Computed values

Fe$_{2}$AsCl, Te atom occupying a Cl lattice site in a sheet, doped with 25% tellurium
functional: GGA-PBEsol
z$_{max}$ − z$_{min}$ of the atomic positions: 3.424 Å
mean distance between the dopant and its 4 nearest neighbours: 2.503 Å
change in the in-plane area per atom: 2.227 %

BiSbTe$_{3}$, As atom occupying a Te lattice site (next to 2 Bi and 4 Sb) in a sheet, doped with 8.33% arsenic
functional: GGA-PBE
z$_{max}$ − z$_{min}$ of the atomic positions: 7.504 Å
mean distance between the dopant and its 6 nearest neighbours: 3.068 Å
change in the in-plane area per atom: -1.371 %

tetragonal LiOH in P4/nmm, two-dimensional crystal, 3-layer
functional: rev-vdW-DF2
z$_{max}$ − z$_{min}$ of the atomic positions: 12.27 Å
mean interlayer spacing ⟨d⟩: 4.309 Å

WMo$_{2}$S$_{6}$, neutral W-on-Mo antisite in a sheet, 36-atom supercell
functional: GGA-PBEsol
z$_{max}$ − z$_{min}$ of the atomic positions: 3.129 Å
avg. 1NN radial relaxation around the defect (+ outward, − inward): 0.002 Å
largest displacement of a host atom: 0.005 Å